DFT results

[r2SCAN] V2GaC MAX phase, r2SCAN lattice parameters and atomic positions: ρλ along the a axis at constant λ = 9.90 ×10⁻¹⁶ Ω m², product of bulk resistivity and electron mean free path for current along c, with constant mean free path = 19.2 ×10⁻¹⁶ Ω m², resistivity times electron mean free path (same λ for all states, from the directional mean of the conductivity) = 11.8 ×10⁻¹⁶ Ω m²
[HSE06] fluorite-type nickel disilicide, r2SCAN lattice parameters and atomic positions: ρ₀λ product (constant mean free path approximation) = 13.9 ×10⁻¹⁶ Ω m²
[HSE06] Al5Mo [R-3c, #167], r2SCAN lattice parameters and atomic positions: ρλ along the a axis at constant λ = 22.8 ×10⁻¹⁶ Ω m², product of bulk resistivity and electron mean free path for current along c, with constant mean free path = 20.1 ×10⁻¹⁶ Ω m², resistivity times electron mean free path (same λ for all states, from the directional mean of the conductivity) = 21.8 ×10⁻¹⁶ Ω m²
[r2SCAN + SOC] face-centered cubic lithium (remark: not checked against measurements): ρ₀λ product (constant mean free path approximation) = 9.64 ×10⁻¹⁶ Ω m²
[LAK] NbIr [Pmma, #51], structure optimized with r2SCAN, axes chosen so that a > c > b: ρλ along the a axis at constant λ = 11.0 ×10⁻¹⁶ Ω m², product of bulk resistivity and electron mean free path for current along b, with constant mean free path = 6.61 ×10⁻¹⁶ Ω m², product of bulk resistivity and electron mean free path for current along c, with constant mean free path = 8.87 ×10⁻¹⁶ Ω m², resistivity times electron mean free path (same λ for all states, from the directional mean of the conductivity) = 8.45 ×10⁻¹⁶ Ω m²
[LAK] Rh6Sn5B2 [P-62m], r2SCAN structure: ρλ along the a axis at constant λ = 26.5 ×10⁻¹⁶ Ω m², product of bulk resistivity and electron mean free path for current along c, with constant mean free path = 20.1 ×10⁻¹⁶ Ω m², resistivity times electron mean free path (same λ for all states, from the directional mean of the conductivity) = 23.9 ×10⁻¹⁶ Ω m²
[r2SCAN] LuGa3 [Pm-3m, #221], r2SCAN lattice parameters and atomic positions: ρ₀λ product (constant mean free path approximation) = 9.11 ×10⁻¹⁶ Ω m²
[r2SCAN] Sc2Ni2In [P4/mbm, #127], r2SCAN lattice parameters and atomic positions: ρλ along the a axis at constant λ = 25.1 ×10⁻¹⁶ Ω m², product of bulk resistivity and electron mean free path for current along c, with constant mean free path = 11.1 ×10⁻¹⁶ Ω m², resistivity times electron mean free path (same λ for all states, from the directional mean of the conductivity) = 17.7 ×10⁻¹⁶ Ω m²
[LAK] La2Rh7 [R-3m, #166], r2SCAN lattice parameters and atomic positions: ρλ along the a axis at constant λ = 11.1 ×10⁻¹⁶ Ω m², product of bulk resistivity and electron mean free path for current along c, with constant mean free path = 22.0 ×10⁻¹⁶ Ω m², resistivity times electron mean free path (same λ for all states, from the directional mean of the conductivity) = 13.3 ×10⁻¹⁶ Ω m²
[r2SCAN] TaNiGe [Pnma, #62], at the r2SCAN equilibrium geometry, lattice constants ordered b < a < c: ρλ along the a axis at constant λ = 13.9 ×10⁻¹⁶ Ω m², product of bulk resistivity and electron mean free path for current along b, with constant mean free path = 23.7 ×10⁻¹⁶ Ω m², product of bulk resistivity and electron mean free path for current along c, with constant mean free path = 23.8 ×10⁻¹⁶ Ω m², resistivity times electron mean free path (same λ for all states, from the directional mean of the conductivity) = 19.2 ×10⁻¹⁶ Ω m²
[r2SCAN] In3S4 [Fd-3m, #227], r2SCAN lattice parameters and atomic positions: ρ₀λ product (constant mean free path approximation) = 23.8 ×10⁻¹⁶ Ω m²
[r2SCAN] Pd3Tl2Se2 [R-3m, #166], r2SCAN lattice parameters and atomic positions: ρλ along the a axis at constant λ = 21.8 ×10⁻¹⁶ Ω m², product of bulk resistivity and electron mean free path for current along c, with constant mean free path = 24.3 ×10⁻¹⁶ Ω m², resistivity times electron mean free path (same λ for all states, from the directional mean of the conductivity) = 22.6 ×10⁻¹⁶ Ω m²